Simulation summary

Ru$_{2}$Al$_{3}$ (I4/mmm)
functional: r²SCAN
bulk elastic modulus: 194 GPa